Computed values

| compound | case | method | remark | per-cell infrared absorption intensity for light polarized normal to the surface [km/mol] |
|---|---|---|---|---|
| OH-terminated α-cristobalite SiO2(101) with 4.9 single Si-OH groups per nm² | band of the O-H stretch of weakly hydrogen-bonded OH bonded to Si (one mode per cell) at the reacting site after the step O-SiMe3* + GaMe3 → O-GaMe2* + SiMe4 (earlier: SiMe3(NMe2) binds at O-H and loses NMe2 as HNMe2), simulation cell of 1.6 nm² | rev-vdW-DF2 | not checked against measurements; the product may have lower forms | 9.0 |